formula & system & theory & remark & valence band offset relative to the wurtzite phase (anion-aligned) [eV] & ΔCBM vs. wurtzite, anion alignment [eV] \\
\hline
layered hexagonal AlN co-doped with 4.17 cat% In and 4.17 cat% Gd, held flat & stress-free, Al44In2Gd2N48 SQS supercell, one configuration & HSE06 on r²SCAN+rVV10 geometries & not checked against measurements; 4f levels left out & 1.08 & 0.22 \\
rock-salt Al0.67Sc0.33N co-doped with 8.33 at.% Zn and 8.33 at.% Hf (cation basis) & stress-free, Al24Sc16Hf4Zn4N48 SQS supercell, one configuration & HSE06 on r²SCAN+rVV10 geometries & not checked against measurements & 1.01 & -0.79 \\